Computed values

## Si3As4 in P-43m, cubic, substitutional phosphorus on the arsenic site, sublattice concentration 1/16
PET-OMAD-S (machine-learned potential) results
energy of substitution: -0.2 eV

## Sn3Ge5Si4 in Cm, monoclinic, substitutional carbon on the germanium site (site 5 of 5), sublattice concentration 1/15
vdW-DF2 results
remark: doubtful: it includes the strain energy of another functional's geometry
energy of substitution: 2.0 eV

## Pt2TiSe3Te3 in P3m1, trigonal, substitutional bromine on the tellurium site (site 3 of 3), sublattice concentration 1/12
rVV10 results
energy of substitution: 0.0 eV

## Zn8S4Se3Te in P3m1, trigonal, substitutional phosphorus on the sulfur site (site 3 of 4), sublattice concentration 1/12
DFT-PBEsol results
energy of substitution: 2.1 eV

## Ga2Ba6O in P21/c, monoclinic, substitutional cesium on the barium site (site 1 of 3), sublattice concentration 1/24
PET-OMat-S (machine-learned potential) results
energy of substitution: 0.9 eV

## WVTi3C5 in R3m, rhombohedral, substitutional boron on the carbon site (site 4 of 5), sublattice concentration 1/20
DFT-PBEsol results
energy of substitution: -0.3 eV

## Fe3B4 in Immm, orthorhombic, substitutional carbon on the boron site (9-fold site), sublattice concentration 1/20
PET-OMat-S (machine-learned potential) results
energy of substitution: 1.9 eV

## La2Sc3 in R-3m, Lu substituting for Sc (next to 3 La and 9 Sc), 1 in 21
DFT-r2SCAN results
energy of substitution: 0.0 eV

## Al3Ni4Hf in R-3m, rhombohedral, substitutional lead on the aluminum site (8-fold site), sublattice concentration 1/12
DFT-HSE06 results
remark: doubtful: it includes the strain energy of another functional's geometry
energy of substitution: 2.4 eV

## HfSeTe in P3m1, trigonal, substitutional bismuth on the selenium site (site 1 of 4), sublattice concentration 1/16
PET-OMAD-S (machine-learned potential) results
remark: doubtful: it includes the strain energy of another functional's geometry
energy of substitution: 2.6 eV

## Cu4Ni4Sr3 in I-42m, tetragonal, substitutional cadmium on the copper site, sublattice concentration 1/12
DFT-r2SCAN results
energy of substitution: -0.3 eV

## CuAgAsO4 in I-4, tetragonal, substitutional platinum on the silver site, sublattice concentration 1/4
DFT-PBEsol results
remark: doubtful
energy of substitution: 0.9 eV

## Al6As5Sb in P-4m2, tetragonal, substitutional tin on the aluminum site (site 3 of 3), sublattice concentration 1/12
MS-PBEl results
remark: doubtful: it includes the strain energy of another functional's geometry
energy of substitution: 1.6 eV

## tetradymite-type Sb2SeTe2 in R-3m, Ca substituting for Sb, 1 in 14
HSE06+D3(BJ) results
remark: doubtful
energy of substitution: -3.1 eV

## Al3Cu2La in P6/mmm, hexagonal, substitutional cobalt on the copper site, sublattice concentration 1/18
r2SCAN-L results
remark: doubtful: it includes the strain energy of another functional's geometry
energy of substitution: 0.0 eV

## Hf4S3Se5 in P3m1, trigonal, substitutional tellurium on the selenium site (site 4 of 5), sublattice concentration 1/20
r2SCAN+D3(BJ) results
energy of substitution: 1.0 eV

## InScN2 in P1, triclinic, substitutional titanium on the scandium site (site 3 of 3), sublattice concentration 1/6
DFT-HSE06 results
remark: doubtful: it includes the strain energy of another functional's geometry
energy of substitution: 1.2 eV

## NbAu2 in P6/mmm, W substituting for Nb, 1 in 9
DFT-r2SCAN results
remark: doubtful
energy of substitution: 2.1 eV

## HfWSi in Pnma, Al substituting for W, 1 in 8
DFT-r2SCAN results
energy of substitution: 0.6 eV

## AlRh4Ca2Si3 in C222, orthorhombic, substitutional indium on the silicon site (4-fold site), sublattice concentration 1/9
MACE-MPA-0 (machine-learned potential) results
energy of substitution: 0.8 eV

## AlSe (aluminum monoselenide) in P63mc, hexagonal, substitutional bromine on the selenium site (site 4 of 4), sublattice concentration 1/24
SevenNet-0 (machine-learned potential) results
remark: doubtful: it includes the strain energy of another functional's geometry
energy of substitution: -0.1 eV

## SnSb2Te4 in R-3m, rhombohedral, substitutional cobalt on the tin site, sublattice concentration 1/4
DFT-r2SCAN results
remark: doubtful: it includes the strain energy of another functional's geometry
energy of substitution: 1.3 eV

## orthorhombic silicon disulfide, substitutional magnesium on the silicon site, sublattice concentration 1/12
SevenNet-0+D3(BJ) (machine-learned potential) results
energy of substitution: 0.8 eV

## Sc2Te3 (scandium(III) telluride) in P-1, triclinic, substitutional hafnium on the scandium site (site 2 of 5), sublattice concentration 1/16
mBEEF results
remark: doubtful: it includes the strain energy of another functional's geometry
energy of substitution: 1.7 eV